formula	space group	case	functional	remark	result
Ba2CuO2F2	I4/mmm	-	SevenNet-l3i5 (machine-learned potential)	-	B_0 76 GPa
Sc₂YAl₂N₅	R3m, rhombohedral	-	GGA-PBEsol	without LO-TO splitting	highest-frequency Γ mode without LO–TO splitting 698 cm-1
ScTiMn4	F-43m	-	GGA-PBEsol	-	lowest zone-center optical phonon frequency (negative if imaginary) 171.3 cm-1
Ir₂GaAl	P4/mmm, tetragonal	-	HSE06 hybrid DFT	-	V/N 14 Å³ per atom
HgZnS2	Pna21	-1% biaxial strain in the (001) plane	GGA-PBEsol	-	V/N 22 Å³ per atom
Ga₄Al₃PAs₆	R3m, rhombohedral	+3% strain along [0001], no Poisson relaxation	r2SCAN meta-GGA	-	energy relative to the unstrained structure 9.483 meV per atom; σ_uniaxial (tensile > 0) 4.407 GPa
TiTa₂C₃	C2/m, monoclinic	-	HSE06 hybrid DFT	-	calculated bandgap 0.0 eV
MgZn₅O₆	P3̄m1, trigonal	+1% strain along [0001], no Poisson relaxation	r2SCAN meta-GGA	-	static ε_r 22